First-principles data

| crystal | space group | system | theory | E_vac − EF [eV] |
|---|---|---|---|---|
| rhombohedral Y₄Pd₂Ag(101̄1) surface | R3̄m | 12.6 Å film | BLYP | 1.94 |
| UCuPO | P4/nmm | (100) surface, 3.7 Å film | LDA+U | 4.18 |